- decomposition of adsorbed Mo(N(CH3)2)4 to adsorbed Mo(CH3NCH2)(N(CH3)2)3 and adsorbed H on molybdenum (110) precovered with 14.3 aluminum atoms per square nanometer, 1.75 nm² cell: r2SCAN+rVV10//rev-vdW-DF2 (remark: the same calculation in rev-vdW-DF2 missed its lab check on clean surfaces' barriers; the barrier may be too high, as the path starts above the reactants' lowest state) activation barrier from the adsorbed reactant 0.94 eV, energy of the transition state relative to the gas-phase reactant -0.16 eV